Calculated properties

Crystal & Theory & Remark & Result \\
\hline
one Cd atom on free-standing monolayer h-BN with a single B vacancy whose 3 rim atoms are replaced by O & rev-vdW-DF2 on r2SCAN+rVV10 geometries & not checked against measurements & penetration barrier through the sheet from the landing site 4.74 eV \\
one K atom on free-standing monolayer 1H-WS2 with two S vacancies, one in each face and as close as they can be & rev-vdW-DF2 on r2SCAN+rVV10 geometries & not checked against measurements & penetration barrier through the sheet from the landing site 9.07 eV \\
one Li atom on free-standing monolayer 1T-ZrS2 with one S vacancy in the upper face & rev-vdW-DF2 on r2SCAN+rVV10 geometries & not checked against measurements & permeation barrier through the sheet from the upper side, relative to the adsorption site where the atom lands 2.02 eV; penetration barrier from below, relative to the landing site 1.94 eV \\
single Ti atom on freestanding 1H-WS$_{2}$ monolayer with two adjacent S column vacancies (four S atoms missing) & r2SCAN+rVV10 & not checked against measurements; assumes that the spin changes freely; leaving the opening costs more & penetration barrier through the sheet from the landing site 2.84 eV \\
one W atom on a free-standing octahedral (1T) SnS$_{2}$ monolayer missing one S atom from the upper face and a nearest S atom from the lower face & rev-vdW-DF2 on r2SCAN+rVV10 geometries & not checked against measurements; a trap on the path costs more to leave & penetration barrier through the sheet from the landing site 1.17 eV \\
one Rh atom on free-standing monolayer 1H-WS2 with one W vacancy & HSE06+rVV10 on r2SCAN+rVV10 geometries & not checked against measurements; a trap on the path costs more to leave; leaving the opening costs more; this method shows no barrier at that structure & penetration barrier through the sheet from the landing site -0.01 eV \\
isolated Cr atom on a suspended pristine 1T-PtS$_{2}$ monolayer & RPBE on r2SCAN+rVV10 geometries & not checked against measurements; a trap on the path costs more to leave; assumes that the spin changes freely & penetration barrier through the sheet from the landing site 1.36 eV \\
one C atom on free-standing graphene with a single C vacancy & r2SCAN+rVV10 & r2SCAN+rVV10 missed the one such barrier measured; the atom falls into the opening, which then holds it; changing places with one of the sheet's atoms may be far easier & penetration barrier through the sheet from the landing site 0.00 eV \\
one Li atom on free-standing graphene with a divacancy whose 4 rim atoms are replaced by N & r2SCAN+rVV10 & not checked against measurements; the atom falls into the opening, which then holds it; leaving the opening costs more & penetration barrier through the sheet from the landing site 0.00 eV \\
single Pt atom on freestanding 1H-WSe$_{2}$ monolayer with one Se vacancy in the top Se layer & HSE06+rVV10 on r2SCAN+rVV10 geometries & not checked against measurements & permeation barrier through the sheet from the upper side, relative to the adsorption site where the atom lands 5.11 eV; penetration barrier from below, relative to the landing site 1.68 eV \\
Sn adatom on a free-standing 1T-HfSe$_{2}$ monolayer containing a single top-layer Se vacancy & RPBE on r2SCAN+rVV10 geometries & not checked against measurements; assumes that the spin changes freely & permeation barrier through the sheet from the upper side, relative to the adsorption site where the atom lands 3.16 eV; penetration barrier from below, relative to the landing site 2.10 eV \\
one Hf atom on free-standing graphene with a Stone-Wales defect & rev-vdW-DF2 on r2SCAN+rVV10 geometries & not checked against measurements & penetration barrier through the sheet from the landing site 3.58 eV \\
one Li atom on a free-standing octahedral (1T) HfSe$_{2}$ monolayer missing one Se atom from the upper face and a nearest Se atom from the lower face & RPBE on r2SCAN+rVV10 geometries & not checked against measurements; the empty opening is metastable & penetration barrier through the sheet from the landing site 1.13 eV \\
one Ag atom on free-standing monolayer 1H-MoS2 with O in place of one S of the upper face & HSE06+rVV10 on r2SCAN+rVV10 geometries & not checked against measurements & permeation barrier through the sheet from the upper side, relative to the adsorption site where the atom lands 5.78 eV; penetration barrier from below, relative to the landing site 5.71 eV \\
one Ag atom on free-standing graphene with a 555-777 divacancy & rev-vdW-DF2 on r2SCAN+rVV10 geometries & not checked against measurements & penetration barrier through the sheet from the landing site 5.92 eV \\
one cobalt atom on an unsupported 1H-WSe$_{2}$ monolayer with a pair of selenium vacancies stacked directly above one another in the two faces & HSE06+rVV10 on r2SCAN+rVV10 geometries & not checked against measurements & penetration barrier through the sheet from the landing site 2.06 eV \\